Computed values

Ti6CO2(001) [#58] (t_film = 17.8 Å) was studied in HISS, where its work function equals 2.96 eV. Within DFT (PBEsol), W4VTa(110) [#123] (t_film = 4.4 Å) is found to have a work function of 4.73 eV.